Cu2MnGeS4 (space group Pmn21), (010) surface, ending in 2 S over 2 Cu by r²SCAN → outward displacement of the outermost S atoms relative to the slab centre 0.06 Å
KAuS5 (space group Ibam), (110) surface, ending in 2 S over half a plane of K and S by r²SCAN → outward displacement of the outermost S atoms relative to the slab centre 0.11 Å
O3PdSe (100) (space group P21/m), Se-terminated, with 3 O beneath by r2SCAN+rVV10 → outward displacement of the outermost Se atoms relative to the slab centre 0.32 Å
KNa2FeO3 (space group Pnma), (001) surface, ending in 2 Na over O by r2SCAN+U → outward displacement of the outermost Na atoms relative to the slab centre -0.12 Å